Crystal  Space group  Method  Heat of formation [eV atom⁻¹]
monoclinic Ta2PtSe4S2  C2/m  r2SCAN+rVV10  -0.84
tetragonal FeCo2  I4/mmm  DFT (r2SCAN)  0.00
cubic Cs2TcBr6  Fm-3m  r2SCAN+rVV10  -1.37
PdPt7Bi2P2  I4/mmm  DFT (r2SCAN)  -0.34